Simulation summary

We ran DFT-PBE on B33 nitinol (space group Cmcm, orthorhombic) and found that its magnetic moment is 0.0 μ_B/atom. When Cu2TcO4Cl3 (space group C2) is calculated with DFT-r2SCAN, the magnetic moment is 0.0 μ_B/atom.